{"compound": "Nb2Pt2S4Te3Se", "space_group": "P1", "method": "PET-OMAD-S (machine-learned potential)", "remark": "doubtful: it includes the strain energy of another functional's geometry", "energy of mixing from NbPtS2Se2 and NbPtS2Te2 in the Cm structure [meV/atom]": -4.551}